First-principles data

| formula | symmetry | theory | result | expt. |
|---|---|---|---|---|
| Cs6NpO6 | R-3, #148 | DFT (r2SCAN) | calculated VBM–CBM gap 1.79 eV | - |
| cupric selenite (CuSeO3) | P21/m, #11 | r2SCAN+U+rVV10 | formation enthalpy -0.83 eV per atom | CuSeO3 (phase not stated): formation enthalpy = -386.9 kJ/mol, or -0.80199 eV/atom (single crystal, 298.15 K, solution calorimetry) |